Formula	System	Theory	Remark	Fragmentation energy at 0 K [eV]
gas-phase dissociation SiMe3(StBu)⁻ (in loosely held pieces) → SiMe2(StBu)⁻ + CH3	-	ωB97M-V//ωB97X-D3(BJ)	not checked against measurements	2.46
the gas-phase dissociation NbOCl⁺ → NbO⁺ + Cl	-	ωB97M-V//ωB97X-D3(BJ)	not checked against measurements	3.65
gas-phase dissociation Mo(NtBu)2Br2⁻ → Mo(NtBu)Br2⁻ + NtBu	-	ωB97M-V//ωB97X-D3(BJ)	not checked against measurements; the double hybrid and the other functionals disagree; a ground state's spin is unsure	4.43
gas-phase dissociation GaH(NMe2)2⁺ → Ga(NMe2)2 + H⁺	-	ωB97M-V//ωB97X-D3(BJ)	not checked against measurements	9.48
the gas-phase dissociation ZnMe(NCO)⁻ → Zn(NCO)⁻ + CH3	-	ωB97M-V//ωB97X-D3(BJ)	not checked against measurements	1.32
loss of NH$_2$ from gas-phase Zn(NH$_2$)$_2$⁺ to form Zn(NH$_2$)⁺	-	ωB97M-V//ωB97X-D3(BJ)	not checked against measurements	2.81
the gas-phase dissociation SnH(OMe)2⁺ → SnH(OMe) + OCH3⁺ (rearranged)	-	ωB97M-V//ωB97X-D3(BJ)	not checked against measurements	1.53
gas-phase dissociation Al(NEt2)3⁺ → Al(NEt2)2⁺ + NEt2	-	ωB97M-V//ωB97X-D3(BJ)	not checked against measurements	2.31
the gas-phase dissociation InHEt⁺ → InEt⁺ + H	-	ωB97M-V//ωB97X-D3(BJ)	not checked against measurements	2.31
the gas-phase dissociation ZrFCl⁺ → ZrCl + F⁺	-	ωB97M-V//ωB97X-D3(BJ)	not checked against measurements; a ground state's spin is unsure	17.11
gas-phase dissociation SiMe3(nBu)⁺ → SiMe3⁺ + nBu	-	ωB97M-V//ωB97X-D3(BJ)	not checked against measurements	1.21
gas-phase dissociation C6F14⁺ → n-C4F9⁺ + C2F5	parent molecule: perfluorohexane	ωB97M-V//ωB97X-D3(BJ)	not checked against measurements	0.88
the gas-phase dissociation SrH2⁻ → SrH⁻ + H	-	ωB97M-V//ωB97X-D3(BJ)	not checked against measurements	2.21
the gas-phase dissociation BS⁺ → B⁺ + S	-	ωB97M-V//ωB97X-D3(BJ)	not checked against measurements	2.93
gas-phase reaction CoBr(CO)$_3$⁻ → CoBr(CO)$_2$⁻ + CO	-	ωB97M-V//ωB97X-D3(BJ)	not checked against measurements; spin-contaminated	1.03
gas-phase dissociation HfCp2Br2⁺ → HfCp2Br⁺ + Br	-	ωB97M-V//ωB97X-D3(BJ)	not checked against measurements	1.41
gas-phase dissociation IrMeF⁻ (rearranged) → IrF⁻ + CH3	-	ωB97M-V//ωB97X-D3(BJ)	not checked against measurements; unsure, as CCSD(T) disagrees; includes a large, rough spin-orbit shift; a ground state's spin is unsure	3.21
the gas-phase dissociation LaCl2(NHMe)⁻ → LaCl2 + NHMe⁻	-	ωB97M-V//ωB97X-D3(BJ)	not checked against measurements	4.43
gas-phase dissociation Al(CF3)3⁺ (in loosely held pieces) → Al(CF3)2⁺ (rearranged) + CF3	-	ωB97M-V//ωB97X-D3(BJ)	not checked against measurements	0.30
splitting of Nb(SH)$_4$⁺ in vacuum into neutral Nb(SH)$_3$ and the SH cation	-	ωB97M-V//ωB97X-D3(BJ)	not checked against measurements	6.35
gas-phase dissociation InH2(SMe)⁺ → InH2⁺ + SMe	-	ωB97M-V//ωB97X-D3(BJ)	not checked against measurements	1.29
removal of one neutral chlorine atom from gaseous GeClBr⁻ to leave GeBr⁻	-	ωB97M-V//ωB97X-D3(BJ)	not checked against measurements	4.23
the gas-phase dissociation AlHF2⁻ → AlF2⁻ + H	-	ωB97M-V//ωB97X-D3(BJ)	not checked against measurements	2.02
gas-phase dissociation Ta(OMe)5⁺ → Ta(OMe)4 + OCH3⁺ (rearranged)	-	ωB97M-V//ωB97X-D3(BJ)	not checked against measurements	3.34
gas-phase dissociation SiCl2(OiPr)⁻ → SiCl2 + OiPr⁻	-	ωB97M-V//ωB97X-D3(BJ)	not checked against measurements	3.92
the gas-phase dissociation FeF2(CO)4⁻ (rearranged) → FeF(CO)4 + F⁻	-	ωB97M-V//ωB97X-D3(BJ)	not checked against measurements; the double hybrid and the other functionals disagree; far from the other functionals	2.13
the gas-phase dissociation BCl2(NCO)⁻ → BCl(NCO)⁻ + Cl	-	ωB97M-V//ωB97X-D3(BJ)	not checked against measurements	4.26
gas-phase dissociation AcOMe⁺ → CH3C(O)OCH2 + H⁺	parent molecule: methyl acetate	ωB97M-V//ωB97X-D3(BJ)	not checked against measurements; a structure keeps a stray imaginary mode	7.56
the gas-phase dissociation PdOF⁻ → PdF + O⁻	-	ωB97M-V//ωB97X-D3(BJ)	not checked against measurements; unsure, as CCSD(T) disagrees	4.02
the gas-phase dissociation GeMe3(NSi2H6)⁺ → GeMe2(NSi2H6) + CH3⁺	-	ωB97M-V//ωB97X-D3(BJ)	not checked against measurements	4.71
gas-phase dissociation Ru(CO)(CNMe)⁻ → Ru(CO)⁻ + CNMe	CNMe: methyl isocyanide	ωB97M-V//ωB97X-D3(BJ)	not checked against measurements	1.36
the gas-phase dissociation Ru(acac)(CO)⁺ → Ru(acac) + CO⁺	acac: acetylacetonato	ωB97M-V//ωB97X-D3(BJ)	not checked against measurements; a ground state's spin is unsure	9.36